Simulation summary

SrMgGe<sub>2</sub>O<sub>6</sub> (C2/c), n-type carriers | r²SCAN + spin-orbit coupling | maximum power factor divided by relaxation time at room temperature 2.6 ×10¹⁰ W/(m K² s) | maximum power factor divided by relaxation time at 600 K 7.2 ×10¹⁰ W/(m K² s) | maximum power factor divided by relaxation time at 900 K 13 ×10¹⁰ W/(m K² s)
Y<sub>3</sub>InC (Pm-3m), mobile holes (h⁺) | HSE06 + spin-orbit coupling | maximum power factor divided by relaxation time at room temperature 5.5 ×10¹⁰ W/(m K² s) | maximum power factor divided by relaxation time at 600 K 18 ×10¹⁰ W/(m K² s) | maximum power factor divided by relaxation time at 900 K 30 ×10¹⁰ W/(m K² s)
Ba<sub>2</sub>CaGa<sub>2</sub>As<sub>4</sub> (C2/m), mobile holes (h⁺) | r²SCAN + spin-orbit coupling (remark: The undoped crystal's own electrons and holes change the coefficient by 10 μV/K or more up to 10¹⁸ per cm³ at 300 K, up to 10²⁰ at 600 K and up to 10²⁰ at 900 K, and the second set's often at heavier doping and lower temperature too. Those values, of which some even have their sign reversed, hang on the gap, and on giving electrons and holes the same relaxation time. r2SCAN usually makes a gap too narrow. HSE06 gives these bands a gap of 0.52 eV) | maximum power factor divided by relaxation time at room temperature 18 ×10¹⁰ W/(m K² s) | maximum power factor divided by relaxation time at 600 K 36 ×10¹⁰ W/(m K² s) | maximum power factor divided by relaxation time at 900 K 45 ×10¹⁰ W/(m K² s)
Cu2HgSnSe4 (Pmn21), electrons | r²SCAN + spin-orbit coupling (remark: The undoped crystal's own electrons and holes change the coefficient by 10 μV/K or more up to 10¹⁸ per cm³ at 300 K, up to 10¹⁹ at 600 K and up to 10¹⁹ at 900 K, and the second set's often at heavier doping and lower temperature too. Those values hang on the gap, and on giving electrons and holes the same relaxation time. r2SCAN can close a real gap) | maximum power factor divided by relaxation time at 900 K with a Seebeck coefficient magnitude of at least 100 μV/K 12 ×10¹⁰ W/(m K² s)
Cu2CdSiTe2Se2 (Fmm2), electrons | r²SCAN + spin-orbit coupling (remark: The undoped crystal's own electrons and holes change the coefficient by 10 μV/K or more up to 10¹⁹ per cm³ at 900 K, and the second set's often at heavier doping and lower temperature too. Those values hang on the gap, and on giving electrons and holes the same relaxation time. r2SCAN usually makes a gap too narrow. HSE06 gives these bands a gap of 1.08 eV) | maximum power factor divided by relaxation time at room temperature 3.1 ×10¹⁰ W/(m K² s) | maximum power factor divided by relaxation time at 600 K 9.1 ×10¹⁰ W/(m K² s) | maximum power factor divided by relaxation time at 900 K 18 ×10¹⁰ W/(m K² s)
LiMoS2 (P-1), electrons | r²SCAN + spin-orbit coupling (remark: The undoped crystal's own electrons and holes change the coefficient by 10 μV/K or more up to 10¹⁸ per cm³ at 900 K, and the second set's often at heavier doping and lower temperature too. Those values hang on the gap, and on giving electrons and holes the same relaxation time. r2SCAN usually makes a gap too narrow. HSE06 gives these bands a gap of 1.59 eV) | maximum power factor divided by relaxation time at room temperature 18 ×10¹⁰ W/(m K² s) | maximum power factor divided by relaxation time at 600 K 28 ×10¹⁰ W/(m K² s) | maximum power factor divided by relaxation time at 900 K 30 ×10¹⁰ W/(m K² s)
PbFCl-type PbIF, n-type carriers | r²SCAN + spin-orbit coupling | maximum power factor divided by relaxation time at room temperature 8.3 ×10¹⁰ W/(m K² s) | maximum power factor divided by relaxation time at 600 K 23 ×10¹⁰ W/(m K² s) | maximum power factor divided by relaxation time at 900 K 36 ×10¹⁰ W/(m K² s)
La3SbO7 (Cmcm), electrons | HSE06 + spin-orbit coupling | maximum power factor divided by relaxation time at room temperature 3.1 ×10¹⁰ W/(m K² s) | maximum power factor divided by relaxation time at 600 K 8.5 ×10¹⁰ W/(m K² s) | maximum power factor divided by relaxation time at 900 K 15 ×10¹⁰ W/(m K² s)